First-principles data

r2SCAN meta-GGA gives tetragonal La2Ir3ZnSn4 [P-4m2] an interband ε2 (0.5 eV) of 58, an interband ε2 (0.75 eV) of 41, an interband ε2 (1 eV) of 27, an interband ε2 (1.25 eV) of 27, an interband ε2 (1.5 eV) of 17 and an interband ε2 (2 eV) of 14.